{"formula": "interstitial H in the near-interface region of the Al2O3/In0.5Ga0.5As(110) system", "case": "0.1 Å into the In0.5Ga0.5As from interface 2, the lower (110) face of In0.5Ga0.5As against Al2O3, bonded to 1 As at charge +1, bonded to 1 Ga at charge -1", "xc": "TASK", "remark": "one site in one model; one charge is only metastable; its depth differs with its charge; the same calculation in HSE06 missed its lab check", "E_t − E_v (+1/0), In0.5Ga0.5As [eV]": 1.10}